First-principles data

B3LYP-D4/C-PCM run on second transition state in the aqueous cleavage of the Si-Si bond of SiH2(NH2)-SiH3 (a cluster model of silicon-rich nitride) by OH⁻, 3 further explicit waters, etchant at 1 mol/L, associative path; at this point: Si-Si breaks finished: Si–Si(leaving group) distance = 3.189 Å, imaginary-mode frequency ν_i (magnitude) = 74 cm⁻¹
B3LYP-D4/C-PCM run on first intermediate in the aqueous cleavage of the Si-Si bond of SiF3-SiH2CH3 (a cluster model of carbon-doped silicon) by F⁻, 3 further explicit waters, etchant at 1 mol/L, associative path; at this point: adduct finished: Si–Si(leaving group) distance = 2.345 Å